Simulation summary

Within rev-vdW-DF2, the band of the skeletal bend at CH bonded to two C and O (mixed with the skeletal bend at Hf bonded to five O; the lower in wavenumber of 2 such; one mode per cell) at the reacting site after the step O-H* + Hf(OiPr)4 → O-Hf(OiPr)3* + iPrOH on α-cristobalite SiO2(101) surface with 4.9 single silanol groups per nm² (1.6 nm² cell) (remark: such values missed their lab check in r2SCAN+rVV10; the product may have lower forms) is found to have a harmonic wavenumber of 338 cm-1.